Calculated properties

ωB97X-D3(BJ) predicts that the gas-phase ligand exchange IrH3F3 + AlH3 → IrH4F2 + AlH2F (remark: a species has a lower, rearranged form; a species is a high-lying quartet, not what would really form) has a R_Ir–F (reacting bond in reactant 1) of 1.91 Å, a Mayer bond order of the reacting Ir-F bond in the first reactant of 0.81 and a first reactant's Hirshfeld charge on iridium of 0.54 e.